DFT results

Crystal, Case, Theory, Remark, Result
non-crystalline In–Ga–Zn oxide with [In]:[Ga]:[Zn] = 4:1:1, "In atom (bonded to 5 O; 2.79 Å from the defect) at interstitial H (charge -1; as H on metal; nearest metals Zn at 1.8 Å, In at 1.8 Å, In at 2.8 Å, Ga at 2.9 Å and In at 3.0 Å)", HSE06 on r2SCAN geometries, "such values missed their lab check, which had only other elements; a learned potential made the glass; usually not the lowest form at this charge; the sign means little, as η is near 1", nuclear quadrupole interaction constant C_Q(¹¹⁵In) -75 MHz
amorphous InGaZnO4, "In atom (with a share of the trapped electrons; neighbours O at 2.10, 2.13 and 2.14 Å; nearest metal In at 2.79 Å; 2.74 Å from the defect) at interstitial H (charge -1; as a hydroxyl; nearest metals Zn at 2.4 Å, Ga at 2.5 Å, Ga at 2.5 Å, In at 2.7 Å and Zn at 3.2 Å)", HSE06 on r2SCAN geometries, "such values missed their lab check, which had only other elements; a learned potential made the glass; metals trap two of the electrons, and in HSE06 such forms are almost never as stable as charge +1; includes a lasting rearrangement of the glass; the sign means little, as η is near 1", nuclear quadrupole interaction constant C_Q(¹¹⁵In) -229 MHz; electric field gradient asymmetry parameter 0.86